LC-ωPBE-D3(BJ)/SMD//B3LYP-D4 with no outer waters and a literature proton hydration energy run on [Ti(H₃SiO₄)(OH)(H₂O)₄]²⁺(aq) ⇌ [Ti(H₃SiO₄)(OH)₂(H₂O)₃]⁺(aq) + H⁺(aq), ligand, in any protonation state: silicate (remark: the same calculation in ωB97M-V/SMD missed its lab check; the method's mean absolute error on like measurements is 4.1 log units) finished: pKa at 25 °C = -4.9
PBE0-D3(BJ) run on gas-phase reaction NBr2 → NBr + Br (remark: not checked against measurements) finished: bond dissociation enthalpy at 298 K = 157.7 kJ/mol, reaction entropy at 298 K and 1 bar = 116 J/(mol K)
transition-state theory on r²SCAN+rVV10 with PBEsol's prefactor run on one Ir adatom at the triangular-microfaceted B step of the Rh(111) surface (remark: this method missed its lab check on barriers; the adatom is metastable, as it's lower once it enters or rearranges the surface; the slab's magnetism may be an artefact) finished: rate per path of descending the step by a hop (25 °C) = 270 s⁻¹, rate per path of descending the step by a hop (100 °C) = 24000 s⁻¹, rate per path of descending the step by a hop (250 °C) = 4.2e+06 s⁻¹, rate per path of descending the step by a hop (400 °C) = 7.4e+07 s⁻¹
r2SCAN meta-GGA run on quartz (SiO₂) (P3₂21, No. 154), vanadium incorporated on the silicon sublattice, ground-state structure at each charge state q (remark: not checked against measurements) finished: relaxation volume (charge -1, Fermi level at the valence band top) = 14.8 Å³, relaxation volume (charge -1, Fermi level at the conduction band bottom) = -0.1 Å³